Calculated properties

Ir(111) (clean surface), surface Ir atom (bonded to 9 Ir, and to O of the adsorbate; level with the adsorbate-free surface's top heavy atom) beside intact adsorbed MeOH, coverage 0.98 per nm²; r²SCAN on r²SCAN+rVV10 geometries; ground-state partial charge on Ir from Bader analysis 0.12 e; final-state Bader charge of Ir, including the core-hole charge -0.04 e